Simulation summary

formula  space group  theory  surface energy [J/m²]  ionisation energy of the face [eV]
stannite Cu2HgSnSe4  I-42m  r2SCAN+rVV10, for its lowest face  0.41  5.03